Calculated properties

## Mn2WF7(100) surface [C2, no. 5]
r2SCAN+U results
surface energy γ: 0.44 J m-2